[HSE06 ΔSCF on r²SCAN+rVV10 geometries] amorphous HfO₂ with 6.7 OH groups/nm², surface O atom (bonded to Hf, and to Si of the adsorbate; 0.2 Å above the adsorbate-free surface's top heavy atom) beside reacted SiBr4 (split into Br3Si (on O) and Br (on Hf)), 0.84 nm⁻² coverage (remark: its lab check passed, but had no case like this; one small patch, and a learned potential made the glass; other products may be lower): EB(O 1s) (adsorbate-free surface E_vac = 0, calibrated to one experimental line) = 535.21 eV, O 1s core-level shift with respect to the substrate line = 0.86 eV
[PBEsol ΔSCF on r²SCAN+rVV10 geometries] pristine (001) facet of m-ZrO₂, O atom (in C5H7O2; bonded to C, and to Zr of the surface; accepting an H bond from O) of reacted acetylacetone (enol) (split into C5H7O2 (on Zr) and H (on O)), 0.93 nm⁻² coverage (remark: its lab check passed, but had no case like this; the surface is metastable, as it has a lower form; other products may be lower): EB(O 1s) (adsorbate-free surface E_vac = 0, calibrated to one experimental line) = 537.82 eV, O 1s core-level shift with respect to the substrate line = 2.00 eV
[r²SCAN ΔSCF on r²SCAN+rVV10 geometries] α-cristobalite SiO₂(101) surface with 4.9 single silanol groups per nm², O atom (in C6H16O4V; bonded to C and V; accepting an H bond from O; one of 2 alike) of the adsorbed product of the step O-VO(OiPr)2* + H2O → O-V(OH)2(OiPr)2* (earlier: VO(OiPr)3 binds at O-H and loses OiPr as iPrOH), 0.61 nm⁻² coverage (remark: its lab check passed, but had no case like this; the product may have lower forms): EB(O 1s) (adsorbate-free surface E_vac = 0, calibrated to one experimental line) = 537.37 eV, O 1s core-level shift with respect to the substrate line = -0.60 eV, initial-state term of ΔEB(O 1s) relative to the substrate line = 0.73 eV, final-state contribution to the O 1s core-level shift relative to the substrate peak = -1.33 eV
[r²SCAN ΔSCF on r²SCAN+rVV10 geometries] hydroxylated (0001) surface of wurtzite ZnO with 5.6 bridging OH groups per nm², surface O atom (bonded to H and Zn; accepting an H bond from O; 0.6 Å above the adsorbate-free surface's top heavy atom) beside the adsorbed product of the step OH* + H2O2 → OOH* + H2O, 0.92 nm⁻² coverage (remark: the slab has an unscreened polarization field; the slab's own field lowers the top's lines by roughly 0.2 eV against the substrate's; the product may have lower forms): EB(O 1s) (adsorbate-free surface E_vac = 0, calibrated to one experimental line) = 534.25 eV, O 1s core-level shift with respect to the substrate line = 0.98 eV, initial-state term of ΔEB(O 1s) relative to the substrate line = -0.38 eV
[r²SCAN ΔSCF on r²SCAN+rVV10 geometries] clean a-Al₂O₃ slab, O atom (bonded to C, and to Al of the surface) of intact adsorbed acetylacetone (enol), 0.90 nm⁻² coverage (remark: one small patch, and a learned potential made the glass; at best metastable, as a reacted form is lower): EB(O 1s) (adsorbate-free surface E_vac = 0, calibrated to one experimental line) = 537.42 eV, O 1s core-level shift with respect to the substrate line = 0.55 eV, initial-state term of ΔEB(O 1s) relative to the substrate line = 0.20 eV, final-state contribution to the O 1s core-level shift relative to the substrate peak = 0.35 eV